DFT results

Task: estimate the LDA result for Al(Ga) in BaCaZn2Ga2 (No. 164) (1 in 8).
Answer: DOS within ~0.4 eV of EF 0.524 states/eV per atom

Task: estimate the PBEsol result for Zr(Sc) (8-fold site) in Sc3Zn2Ga (No. 164) (1 in 18).
Answer: DOS within ~0.4 eV of EF 0.720 states/eV per atom

Q: What does PBEsol give for Co2Pt3Ni (P1)?
A: The DOS within ~0.4 eV of EF is 1.143 states/eV per atom, the electron spin polarization in an energy window around EF is -55.38 % and the maximum local spin moment is 1.948 μ_B.

Q: What does HSE06 give for Ni5Pt3Pd6Al2 (No. 5) (remark: doubtful)?
A: The DOS within ~0.4 eV of EF is 0.308 states/eV per atom.

Task: estimate the AM05 result for Zn(In) in Sr2MgIn2 (No. 127) (1 in 12) (remark: doubtful).
Answer: DOS within ~0.4 eV of EF 0.795 states/eV per atom

Task: estimate the r²SCAN+D4 result for a neutral N vacancy (site 3 of 6) in In7N6As (P1) (28-atom cell).
Answer: DOS within ~0.4 eV of EF 0.141 states/eV per atom

Q: What does PBEsol give for Ni(Zn) in CePd2Zn3 (No. 191) (1 in 18)?
A: The DOS within ~0.4 eV of EF is 1.830 states/eV per atom, the electron spin polarization in an energy window around EF is 42.23 %, the total spin magnetic moment of the cell is 4.828 μ_B and the maximum local spin moment is 0.623 μ_B.

Q: What does LDA give for Zr substituting for Ti (4-fold site) in Ti8C5 (R-3m) (12.5% Zr)?
A: The DOS within ~0.4 eV of EF is 0.555 states/eV per atom.

Q: What does r²SCAN give for Sc10Ge3Te3 (No. 157)?
A: The DOS within ~0.4 eV of EF is 0.750 states/eV per atom.

Task: estimate the WC result for Co5Pd4Ni (No. 156).
Answer: DOS within ~0.4 eV of EF 1.079 states/eV per atom, electron spin polarization in an energy window around EF -66.94 % and maximum local spin moment 1.954 μ_B

Q: What does r²SCAN give for Cu(Au) in Au12Ge (No. 204) (1 in 24)?
A: The DOS within ~0.4 eV of EF is 0.343 states/eV per atom.

Q: What does MS1 give for As(Au) in NiAuTe4 (No. 10) (1 in 4)?
A: The DOS within ~0.4 eV of EF is 0.493 states/eV per atom.

Q: What does HISS give for W substituting for Pt in PtCu3 (Pm-3m) (1 in 8)?
A: The DOS within ~0.4 eV of EF is 0.284 states/eV per atom.

Task: estimate the r²SCAN result for neutral v(Rh) in HfRh2Al5 (No. 139) (40-atom cell).
Answer: DOS within ~0.4 eV of EF 0.352 states/eV per atom

Task: estimate the PBEsol result for O(N) (next to 6 Ti) in VTiCN (No. 160) (1 in 8).
Answer: DOS within ~0.4 eV of EF 0.473 states/eV per atom

Q: What does HSE06 give for Sc(Ta) in TaNbMo2C2 (No. 156) (1 in 4)?
A: The DOS within ~0.4 eV of EF is 0.285 states/eV per atom.

Task: estimate the PBEsol result for Ca4Ag3Bi8 (No. 115).
Answer: DOS within ~0.4 eV of EF 0.569 states/eV per atom

Task: estimate the r²SCAN+D3(BJ)-ATM result for Mg(W) in epsilon-W2C (1 in 18).
Answer: DOS within ~0.4 eV of EF 0.454 states/eV per atom

Q: What does HSE06 give for Eu(Sr) in SrCaAu2Sn2 (No. 164) (1 in 6)?
A: The DOS within ~0.4 eV of EF is 0.298 states/eV per atom, the electron spin polarization in an energy window around EF is 1.23 %, the total spin magnetic moment of the cell is 7.338 μ_B and the maximum local spin moment is 7.025 μ_B.

Task: estimate the PBEsol result for Zr4AsN3 (Pm-3m).
Answer: DOS within ~0.4 eV of EF 0.395 states/eV per atom, Hill shear modulus 117.8 GPa, Hill-averaged Young's modulus 296.4 GPa, largest normal-mode wavenumber at the simulation cell's Brillouin-zone center 441.8 cm-1, Poisson's ratio (Voigt–Reuss–Hill average) 0.258 and longitudinal wave speed cL in a polycrystal 7.104 km/s

Q: What does vdW-DF3-opt1 give for Pb substituting for Bi in La4BiAsSe2 (P2/m) (16.7% Pb)?
A: The DOS within ~0.4 eV of EF is 0.424 states/eV per atom.

Task: estimate the rMS-RPBEl result for neutral N(i) in Y5Si3 (No. 140) (32-atom cell).
Answer: DOS within ~0.4 eV of EF 0.930 states/eV per atom

Task: estimate the vdW-DF-cx result for Au(Ni) (14-fold site) in Ni2Ge (No. 194) (1 in 24).
Answer: DOS within ~0.4 eV of EF 0.577 states/eV per atom

Q: What does PBEsol give for Mn6N (No. 12)?
A: The DOS within ~0.4 eV of EF is 1.142 states/eV per atom.